DFT results

Within transition-state theory on HSE06-D3(BJ)//r2SCAN+rVV10, the reaction [C4H9O3P]H* + HfCp2Me2 → [C4H9O3P]Hf(C5H5)2Me* + CH4 (HfCp2Me2 = bis(cyclopentadienyl)dimethylhafnium) at a full inhibitor layer of butylphosphonic acid (bound by BuPO3H2 + OH* → PC4H10O3* + H2O; 3.4 per nm²), less one molecule per cell, on a-SiO2 (4.1 OH/nm²) (1.45 nm² slab cell, gas phase at 10 Pa) (remark: not checked against measurements; one patch of a glass that a learned potential made; the slab has a lower form; with estimated vibrations) is found to have a log10 of the net rate per site in s⁻¹, ignoring competing reactions (150 °C) of -1.2, a log10 of the net rate per site in s⁻¹, ignoring competing reactions (250 °C) of -1.4 and a log10 of the net rate per site in s⁻¹, ignoring competing reactions (350 °C) of -1.5.
the homogeneous gas-phase silylation step SiH3N(CH3)2 + SiHCl3 → CH3N(CH3)SiH2SiCl3 + H2 was studied in r2SCAN-D4//ωB97X-D3(BJ) (remark: not checked against measurements), where its reaction enthalpy at 298 K equals -3.5 kJ/mol.
polar orthorhombic (Pca21) HfO2 ((011) film at +2% biaxial strain, uniform polarization reversal with oxygen crossing the cation planes, through Pbcm) was studied in r2SCAN+rVV10, where its volume per cation site (at the transition state) equals 32.84 Å³ and its calculated band gap (at the transition state) equals 4.94 eV.
Within optB86b-vdW on r2SCAN geometries, Cu migration by the vacancy mechanism in Ti2CN (I41/amd) (an ordered alloy, on Ti's site, paired with a vacancy of Ti) (remark: the same calculation in r2SCAN missed its lab check) is found to have an activation energy of diffusion at a fixed vacancy concentration of 3.47 eV.
Within r²SCAN, thulium-doped HfO2 in the polar Pca2_1 phase, Tm on 12.5% of cation sites with compensating V_O on 3.12% of O sites (fully relaxed Hf28Tm4O62 supercell, one special quasi-random structure) (remark: not checked against measurements; 4f levels left out) is found to have a calculated band gap (counting any defect levels) of 4.33 eV.
Within a collision-limit estimate on ωB97M-V//PBE0-D3(BJ) with Lindemann falloff, the gas-phase reaction Al(CH3CH(CH3)O)I2 → Al(CH3CHO)I2 + CH3 (remark: not checked against measurements) is found to have a log10 of an upper bound on the rate constant in s⁻¹ (300 °C, in 100 Pa of N2) of -14.0.
Within r²SCAN, Sb on Rh's site at the intrinsic stacking fault on (111) in Rh (Fm-3m) is found to have a Bader charge of Sb (on the site nearest the fault plane) of 0.72 e, a distance from Sb to its nearest atom (on the site nearest the fault plane) of 2.723 Å, a Bader charge of Sb (far from the fault) of 0.72 e, a distance from Sb to its nearest atom (far from the fault) of 2.72 Å and a relaxation volume (far from the fault) of 5.5 Å³.
the aqueous cleavage of the Ti-N bond of Ti(OOH)(OH)2-NHTi(OH)3 (a cluster model of titanium nitride in peroxide) by HF with H3O⁺ (pathway with the new ligand coordinating to the metal first, 3 additional explicit waters, preformed etchant complex at 1 mol/L) was studied in LC-ωPBE-D3(BJ)/SMD//B3LYP-D4 (remark: this method missed its lab check; no saddle was found, so a constrained structure stands in for it; includes the metal's uptake of water; the metal may hold too few waters; forms with a further bridge, which can be much lower, were left out), where its Gibbs energy of the second transition state relative to the separated reactants (Ti-N breaks, 25 °C) equals -23.3 kJ/mol.
The reaction SiH4(g) + H* → SiH3* + H2(g) (exchange with a surface group; the molecule's Si atom gives one of its own H atoms to the leaving group, and takes the surface's) at a surface Si atom that is rebonded to a step on H-covered Si(001)-2×1 with rebonded SB steps (4.73 nm² cell) was studied in transition-state theory on HSE06-D3(BJ)//r2SCAN+rVV10 (remark: not checked against measurements), where its log10 of the rate of crossing the barrier in s⁻¹ (from the gas at 1 Torr, per free site, 400 °C) equals -10.1, its log10 of the rate of crossing the barrier in s⁻¹ (from the gas at 1 Torr, per free site, 600 °C) equals -6.5, its log10 of the rate of crossing the barrier in s⁻¹ (from the gas at 1 Torr, per free site, 800 °C) equals -4.3, its log10 of the rate of crossing the barrier in s⁻¹ (from the gas at 1 Torr, per free site, 1000 °C) equals -2.7, its log10 of the rate constant of crossing the barrier in s⁻¹ (from the adsorbed state, 400 °C) equals -3.4 and its log10 of the rate constant of crossing the barrier in s⁻¹ (from the adsorbed state, 600 °C) equals 0.5.
a regular O atom near the interface of amorphous HfO2 on amorphous In3GaZn2O8 (3.4 Å into the amorphous HfO2 from interface 1, total charge +1, reaction: among the atoms of O-H, a step that breaks O-H and forms Zn-O and O-H) was studied in HSE06 (remark: one path at one site in one model; not checked against measurements), where its reaction energy (final less initial state) equals -0.01 eV.
Within LDA, a parallel bilayer of H-MoTe2 sliding from AbA BcB to AbA CaC stacking (at +1% biaxial strain, sites lettered from the bottom, anions in capitals) (remark: not checked against measurements) is found to have a lattice constant (fixed at the lone layer's with this strain) of 3.499 Å, a change in the electrostatic potential step (vacuum above minus below) of 152.6 mV, a switchable 2D polarization (half the magnitude of the change in the vertical dipole per area) of 0.676 pC/m, a sliding barrier of 28.21 meV per unit cell, a sliding barrier per area of 2.660 meV/Å² and a peak interlayer shear stress of 676 MPa.
atomic O adsorbed on amorphous Si3N4 with 4.3 NH2 and 4.3 NH per nm² (surface concentration 0.86E14 cm-2) was studied in rev-vdW-DF2//r2SCAN+rVV10 (remark: not checked against measurements; one small patch, and a learned potential made the glass; the surface is metastable, as it has a lower form; a bond of the surface opens), where its adsorption energy (negative if bound) equals -3.78 eV and its adsorption energy (against half a free O2 molecule) equals -0.70 eV.
An O atom (bonded to 4 In; 3.33 Å from the defect) at interstitial H (charge +1; as a hydroxyl; nearest metals In at 2.6 Å, In at 2.7 Å, In at 2.8 Å, Ga at 3.0 Å and In at 3.2 Å) in amorphous In-Ga-Zn oxide (In:Ga:Zn = 10:1:1) was studied in HSE06 on r2SCAN geometries (remark: such values missed their lab check; a learned potential made the glass; the sign means little, as η is near 1), where its quadrupole coupling C_Q of ¹⁷O equals -1.95 MHz.
one In atom on suspended single-layer h-BN with a 21.8° tilt GB made of 5-7 rings, N-N bonded (as-landed position, atom supplied from below) was studied in r2SCAN+rVV10, where its Bader charge of In equals 0.07 e, its Hirshfeld moment of In equals 0.78 μB, its net spin moment equals 1 μB and its shortest In-N distance equals 2.85 Å.
Within ωB97M-V/SMD//B3LYP-D4, the first transition state in the aqueous cleavage of the Si-O bond of Si(OCH3)2(CH=CH2)-OCH3 by OH⁻ (3 further explicit waters, etchant at 1 mol/L, associative path; at this point: Si-O forms) is found to have a Si-O Wiberg bond order (bond to the leaving group) of 0.70, an intrinsic atomic orbital charge on the central Si of 1.76 e, an intrinsic atomic orbital charge on the leaving O of -0.72 e and a Si-O Wiberg bond order (forming bond) of 0.16.
Within rev-vdW-DF2, the reaction CH3C* → CH2C* + H* on Ru(0001) is found to have a C-H distance in the transition state (breaking bond) of 1.61 Å, a magnitude of the transition state's imaginary frequency (rigid slab) of 849 cm-1, a net Bader charge on the adsorbate in the transition state of -0.50 e and a zero-point correction to the forward barrier of -0.12 eV.
Within r2SCAN+rVV10, calcium-doped wurtzite ZnO (33.3% of cation sites) (no applied stress, one SQS realization with cell contents Zn32Ca16O48, uniformly poled (one domain)) (remark: not checked against measurements) is found to have a piezoelectric constant e33 of 1.89 C/m², a piezoelectric constant e31 of -0.67 C/m², a piezoelectric constant e15 of -0.42 C/m² and a piezoelectric constant e31,f of a clamped film of -2.25 C/m².
Within LC-ωPBE-D3(BJ)/SMD//B3LYP-D4, the Br2 + InCl2(PH2)(H2O) reaction yielding PH2Br + InBrCl2(H2O) in water (1 M in pure H2O, no dissociation, no explicit solvent waters) (remark: checked against only a few measurements) is found to have a Gibbs energy of reaction at 25 °C of -183.1 kJ/mol.
A Ga atom (bonded to 4 O; 3.10 Å from the defect) at an O vacancy holding one H (charge +1; as H on metal; the missing O was bonded to 1 In and 2 Zn; nearest metals Zn at 1.8 Å, In at 2.0 Å, Zn at 2.8 Å, Zn at 2.9 Å and Zn at 3.0 Å) in amorphous In-Ga-Zn-O (In:Ga:Zn = 1:1:2) was studied in HSE06 on r2SCAN geometries (remark: such values missed their lab check; a learned potential made the glass), where its quadrupole coupling C_Q of ⁷¹Ga equals 10.9 MHz.
Within HSE06 on r2SCAN geometries, an O atom (bonded to 1 In and 3 Zn; 3.79 Å from the defect) at an O vacancy holding two H (charge 0; as two H on metals; the missing O was bonded to 2 In and 1 Zn; nearest metals In at 2.1 Å, In at 2.5 Å, Zn at 2.5 Å, Zn at 2.6 Å and Zn at 3.7 Å) in low-density a-InGaZnO4 (ρ = 4.75 g/cm³) (remark: such values missed their lab check; a learned potential made the glass) is found to have a quadrupole coupling C_Q of ¹⁷O of 0.72 MHz.
Within PBEsol, Ge-doped antipolar orthorhombic Pbca ZrO2 with 18.8% of the cation sites occupied by Ge (fully relaxed Zr26Ge6O64 supercell, one special quasi-random structure) (remark: not checked against measurements) is found to have a calculated band gap (counting any defect levels) of 3.09 eV.
Mg incorporated on the Cu sublattice (Mg_{Cu}) in Cu2O (Pn-3m) (global-minimum configuration found for each charge state) was studied in HSE06 (remark: not checked against measurements), where its change in formation energy at a hydrostatic volume change of -1.5% (charge +1, Fermi level at the valence band top) equals -114 meV, its change in formation energy at a hydrostatic volume change of +1.5% (charge +1, Fermi level at the valence band top) equals 92 meV, its change in formation energy at -2% biaxial strain in the (001) plane in the most favourable orientation (charge +1, Fermi level at the valence band top) equals -64 meV, its change in formation energy at +2% biaxial strain in the (001) plane in the most favourable orientation (charge +1, Fermi level at the valence band top) equals 102 meV, its change in formation energy at -1% strain under uniaxial stress along [110] in the most favourable orientation (charge +1, Fermi level at the valence band top) equals -8 meV and its change in formation energy at +1% strain under uniaxial stress along [110] in the most favourable orientation (charge +1, Fermi level at the valence band top) equals 18 meV.
Within r2SCAN ΔSCF on r2SCAN+rVV10 geometries, a surface Ru atom (bonded to 6 Al and 4 Ru, and to I of the adsorbate; 0.1 Å above the adsorbate-free surface's top heavy atom; one of 2 alike) beside reacted HI (split into I (on Ru) and H (on Ru)) on bare RuAl(110) (coverage 1.00 per nm²) (remark: its lab check passed, but had no case like this; other products may be lower) is found to have a core-level Ru 3d5/2 binding-energy shift (relative to the substrate's own line) of 0.04 eV, an initial-state part of the Ru 3d5/2 shift (relative to the substrate's own line) of 0.15 eV and a final-state (screening) part of the Ru 3d5/2 shift (relative to the substrate's own line) of -0.11 eV.
an isolated pair of neutral He and Rb atoms (lowest electronic state found, spin-unrestricted) was studied in scalar-relativistic r2SCAN, where its expectation value of S² (0.7 Å apart) equals 0.76, its expectation value of S² (0.8 Å apart) equals 0.75, its expectation value of S² (0.9 Å apart) equals 0.75, its expectation value of S² (1 Å apart) equals 0.75, its expectation value of S² (1.1 Å apart) equals 0.75 and its expectation value of S² (1.2 Å apart) equals 0.75.
polar o-HfO2 with 12.5% of the cations replaced by Sn (fully relaxed, one Hf28Sn4O64 SQS, uniform switching through the tetragonal P4_2/nmc structure) was studied in r2SCAN+rVV10 (remark: the tetragonal structure is no minimum here, so the path may pass by others), where its mean travel of the anions relative to the cations equals 0.549 Å and its effective charge of an anion over its travel equals -1.92 e.
Within HSE06 (partly with r2SCAN force constants) + T-matrix and Boltzmann transport, O on As's site in zinc-blende GaAs (F-43m) (charge +1, no free-carrier scattering, 1e20 defects/cm³) (remark: the same calculation in r2SCAN missed its lab check on dopants that give free carriers; the defect's scattering is probably a little low) is found to have a lattice thermal conductivity at 200 K of 31.2 W/(m K), a lattice thermal conductivity at 400 K of 18.7 W/(m K) and a lattice thermal conductivity at 600 K of 13.5 W/(m K).
monoclinic (P21/c) ZrO2 where Sc occupies 3.12% of the cation sites and F occupies 1.56% of the anion sites (fully relaxed Zr31ScO63F supercell, one special quasi-random structure) was studied in LDA (remark: not checked against measurements), where its energy relative to the polar Pca21 phase equals -38.3 meV per formula unit.
the gas-phase dissociative ionization e⁻ + Ta(NtBu)(OH) → Ta(NtBu) + OH⁺ + 2 e⁻ was studied in PBE0-D3(BJ)//ωB97X-D3(BJ) (remark: not checked against measurements), where its thermochemical threshold energy at 0 K equals 18.06 eV.
Ti on Hf's site next to interstitial H in HfSiO4 (I41/amd) (charge +1, C1 symmetry, local vibrational mode: the highest of 4, mainly a stretch of O-H) was studied in r²SCAN, where its harmonic wavenumber equals 3369 cm-1, its harmonic wavenumber (D in place of the defect's H) equals 2452 cm-1 and its harmonic wavenumber (¹⁸O in place of ¹⁶O at an O 0.99 Å from the defect's H) equals 3358 cm-1.
the gas-phase reaction AlBr3(py) → AlBr3 + pyridine (py: pyridine) was studied in a collision-limit estimate on PBE0-D3(BJ) (remark: not checked against measurements), where its log10 of an upper bound on the high-pressure rate constant in s⁻¹ (200 °C) equals -0.1, its log10 of an upper bound on the high-pressure rate constant in s⁻¹ (300 °C) equals 3.1 and its log10 of an upper bound on the high-pressure rate constant in s⁻¹ (400 °C) equals 5.4.
Within ωB97M-V//ωB97X-D3(BJ), gaseous CF2CCl (remark: not checked against measurements; a ground state's spin is unsure) is found to have an adiabatic ionization energy of 9.30 eV.
the reaction SiCH3* + H* → CH4* + Si* on Si-terminated hexagonal MoSi2(10-11) was studied in RPBE//rev-vdW-DF2 (remark: not checked against measurements), where its reaction energy (each species adsorbed separately) equals 0.21 eV.